Calculated properties

1. AlBN$_{2}$ [No. 160], (11$\bar{2}$0) surface, 14.2 Å slab: DFT-PBE (remark: doubtful: the cells may differ in a second way, such as a distortion that only some of them made, so their differences needn't come from the stated change) calculated electronic band gap 2.34 eV
2. PdPtGe2 [Pmn21], (100) surface, 7.3 Å film: DFT-PBEsol calculated electronic band gap 0.00 eV
3. Mg$_{3}$H$_{2}$Cl$_{4}$ [No. 139], (100) surface, 7.3 Å slab: HSE06@PBE calculated electronic band gap 5.68 eV
4. 3C-SiC [No. 216], (110) surface, 4.6 Å film with H-terminated surfaces: PBE+D3(BJ) calculated electronic band gap 2.72 eV; vs experiment: bulk SiC (β (cubic, diamond-type), F-43m): band gap = 2.2 eV
5. InAl$_{2}$P$_{2}$As [No. 44], (100) surface, 6.0 Å slab: HSE06@PBE calculated electronic band gap 1.12 eV
6. RbKCl$_{2}$ [No. 123], (110) surface, 13.1 Å slab: HSE06@PBE calculated electronic band gap 6.01 eV
7. SnGe2Se2Te [P3m1]: optB88-vdW calculated electronic band gap 0.48 eV
8. Pb$_{3}$Sn$_{2}$S$_{5}$ [No. 12]: DFT-PBEsol (remark: doubtful: the gap is so narrow that the bands may be crossed or inverted) calculated electronic band gap 0.02 eV
9. In$_{3}$AlGaAs$_{5}$ [No. 8]: DFT (LDA) calculated electronic band gap 0.00 eV
10. Al$_{5}$PAs$_{4}$ [No. 119], (100) surface, 6.0 Å slab: DFT-HSE06 calculated electronic band gap 0.88 eV
11. In$_{3}$AlGa$_{2}$N$_{6}$ [No. 157]: GW (G0W0 from PBE) calculated electronic band gap 1.11 eV
12. ZrSiN$_{2}$O [No. 9], (010) surface, 11.5 Å slab: DFT-HSE06 calculated electronic band gap 3.77 eV
13. HfSSe [P3m1]: DFT (LDA) calculated electronic band gap 0.40 eV
14. IrNiGeSi [Pmn21], (100) surface, 7.1 Å film: WC calculated electronic band gap 0.00 eV
15. Cd$_{2}$SSe [No. 156], (11$\bar{2}$0) surface, 8.4 Å slab: HSE06@PBE calculated electronic band gap 2.57 eV
16. SnSi$_{3}$Ge$_{2}$C$_{2}$ [No. 8]: SCAN calculated electronic band gap 0.00 eV